Calculated properties

CaGaSn (P63/mmc), neutral vacancy on the Ga sublattice (VGa), relative to the pure elements, supercell of 36 atoms
functional: SevenNet-0 (machine-learned potential)
formation energy E_f: 0.69 eV

TaSi2C3 (Cm), neutral vacancy on the Si sublattice (VSi) (site 2 of 4), relative to the pure elements, supercell of 36 atoms
functional: PET-OMat-S (machine-learned potential)
formation energy E_f: 2.92 eV

Ca2PtPd3Si4 (P-4m2), neutral Ca on the Pd site (CaPd) (4-fold site), relative to the pure elements, supercell of 40 atoms
functional: WC
remark: doubtful: it includes the strain energy of another functional's geometry
formation energy E_f: 1.60 eV

InAl6P4As3 (R3m), neutral As on the Al site (AsAl) (site 3 of 6), relative to the pure elements, supercell of 42 atoms
functional: HSE06
formation energy E_f: 2.92 eV

Zn6S2SeTe3 (Cm), neutral O in an interstitial position (O_i), relative to the pure elements, supercell of 36 atoms
functional: PBEsol
formation energy E_f: -0.48 eV

La4As2SbBi (P2/m), neutral vacancy on the La sublattice (VLa) (next to 3 As, 1 Bi and 2 Sb), relative to the pure elements, supercell of 32 atoms
functional: r²SCAN
formation energy E_f: 5.83 eV

Pt13Ag3 (P-6m2), neutral vacancy on the Ag sublattice (VAg) (site 1 of 2), supercell size: 48 atoms, chemical potential limit: Pt-rich
functional: PET-OMAD-S (machine-learned potential)
formation energy E_f: 1.20 eV

rock-salt ScN (Fm-3m), neutral N vacancy, 32-atom cell, Sc-rich
functional: LAK
remark: doubtful: it includes the strain energy of another functional's geometry
formation energy E_f: -0.16 eV

In4GaBAs6 (P1), neutral vacancy on the As sublattice (VAs) (site 5 of 6), relative to the pure elements, supercell of 36 atoms
functional: r²SCAN
formation energy E_f: 1.64 eV

Hf2SnS4Se2 (P3m1), neutral Sn on the Hf site (SnHf) (next to 3 S and 3 Se), relative to the pure elements, supercell of 36 atoms
functional: r2SCAN+D3(BJ)+SOC
remark: doubtful: it includes the strain energy of another functional's geometry
formation energy E_f: 4.13 eV

Hf2Zr3MoN6 (P31m), neutral Mo on the Hf site (MoHf), relative to the pure elements, supercell of 36 atoms
functional: PBEsol
formation energy E_f: 3.37 eV

TiPtS4 (P-3m1), neutral Ti on the Pt site (TiPt), relative to the pure elements, supercell of 36 atoms
functional: rVV10
formation energy E_f: -2.44 eV

TaPt2S2Se4 (P3m1), neutral vacancy on the Se sublattice (VSe) (site 1 of 4), relative to the pure elements, supercell of 36 atoms
functional: r2SCAN+rVV10
remark: doubtful: it includes the strain energy of another functional's geometry
formation energy E_f: 1.87 eV

AgTlS (Pnma), neutral Cu in an interstitial position (Cu_i), relative to the pure elements, supercell of 24 atoms
functional: PBEsol
formation energy E_f: 0.90 eV

sodium hydrogen selenide (Ama2), neutral vacancy on the Se sublattice (VSe), relative to the pure elements, supercell of 24 atoms
functional: r²SCAN
formation energy E_f: 2.28 eV

ZnIr2Sn2 (P-3m1), neutral Ir-on-Zn antisite, 30-atom cell, from the pure elements
functional: r²SCAN
formation energy E_f: 1.47 eV

TaW3S2Se6 (P-6m2), neutral S self-interstitial (S_i), relative to the pure elements, supercell of 48 atoms
functional: r²SCAN
remark: doubtful: it includes the strain energy of another functional's geometry
formation energy E_f: 2.04 eV

YMo2Si2C (P4/mmm), neutral vacancy on the Y sublattice (VY), relative to the pure elements, supercell of 48 atoms
functional: r²SCAN
formation energy E_f: 4.66 eV

Au2Ag2SnBi (I4mm), neutral vacancy on the Bi sublattice (VBi), relative to the pure elements, supercell of 30 atoms
functional: MACE-MPA-0 (machine-learned potential)
formation energy E_f: 0.99 eV

AgHg2InS4 (I-42m), neutral O in an interstitial position (O_i), relative to the pure elements, supercell of 32 atoms
functional: LDA
remark: doubtful: it includes the strain energy of another functional's geometry
formation energy E_f: -0.57 eV

Hf4Zr2C3N3 (Pmm2), neutral vacancy on the Hf sublattice (VHf) (site 1 of 4), relative to the pure elements, supercell of 24 atoms
functional: HSE06
remark: doubtful: it includes the strain energy of another functional's geometry
formation energy E_f: 6.62 eV

TaCl3Br (Immm), neutral vacancy on the Br sublattice (VBr), relative to the pure elements, supercell of 30 atoms
functional: r2SCAN+D3(BJ)
formation energy E_f: 3.97 eV

MnBiS2Br (C2/m), neutral Bi-on-S antisite (3-fold site), 30-atom cell, from the pure elements
functional: PET-OMat-S (machine-learned potential)
remark: not the ground state
formation energy E_f: 1.86 eV

Mg8ScPt6 (R-3), neutral vacancy on the Pt sublattice (VPt), relative to the pure elements, supercell of 30 atoms
functional: PET-OMat-S (machine-learned potential)
formation energy E_f: 2.01 eV

Zr2N2O (I4/mmm), neutral Zr interstitial, 25-atom cell, from the pure elements
functional: PBEsol
formation energy E_f: 1.47 eV

Sn2PtS4Se2, neutral vacancy on the Se sublattice (VSe) (next to 1 Pt and 2 Sn) in a sheet, relative to the pure elements, supercell of 27 atoms
functional: HSE06
formation energy E_f: 1.42 eV

BaZnGa (P63/mmc), neutral Zn-on-Ga antisite, 24-atom cell, from the pure elements
functional: r²SCAN
formation energy E_f: 0.56 eV

Mg2Rh2Zn (P4/mbm), neutral Zn vacancy, 40-atom cell, from the pure elements
functional: r2SCAN+SOC
remark: doubtful: it includes the strain energy of another functional's geometry
formation energy E_f: 2.95 eV

Ga4BAs4Sb (R3m), neutral B vacancy, 40-atom cell, from the pure elements
functional: LDA
remark: doubtful: it includes the strain energy of another functional's geometry
formation energy E_f: -0.29 eV

CaSb2F12, neutral F vacancy (site 5 of 6) in a sheet, 30-atom cell, from the pure elements
functional: r²SCAN
remark: doubtful: it includes the strain energy of another functional's geometry
formation energy E_f: 3.85 eV

MgCrGaS4 (Imma), neutral Ga-on-Cr antisite, 28-atom cell, from the pure elements
functional: r2SCAN+rVV10
formation energy E_f: 0.96 eV

Ti5GaSb2 (I4/mcm), neutral vacancy on the Ga sublattice (VGa), relative to the pure elements, supercell of 32 atoms
functional: LDA
remark: doubtful: it includes the strain energy of another functional's geometry
formation energy E_f: 3.77 eV